First-principles data

Ta<sub>6</sub>C<sub>5</sub> in No. 12
functional: DFT-r2SCAN
shear modulus of elasticity: 173 GPa
Young's modulus: 433 GPa